DFT results

NiPtF6 (R-3), ε_biax = +1.5% in the (10-10) plane, all other strains zero by HSE06 hybrid DFT -> net magnetization 0.25 μ_B/atom; vs expt.: unstrained NiPtF6 (LiSbF6 type, R-3): saturation moment per atom 0.136 μB (4.2 K, magnetization vs 1/H)
SrMn2Sn2 (I4/mmm) by DFT-LDA -> net magnetization 0.00 μ_B/atom
Zr2VSe3Te3 (P3m1) by r²SCAN+rVV10 -> net magnetization 0.14 μ_B/atom
Ni3AgN (Pm-3m) by LDA (VWN) -> net magnetization 0.00 μ_B/atom
SrPdMnGe2 (F222) by HSE06 hybrid DFT -> net magnetization 0.83 μ_B/atom
Sr2CuSi (R3m), at the lattice parameters of Sr2CuGa by GGA-PBEsol (remark: doubtful: two programs disagree under PBEsol) -> net magnetization 0.11 μ_B/atom
CeTaSbO (P4/nmm) by PBEsol+SOC -> net magnetization 0.14 μ_B/atom
MnGa2In6 (P-62m) by r2SCAN meta-GGA -> net magnetization 0.43 μ_B/atom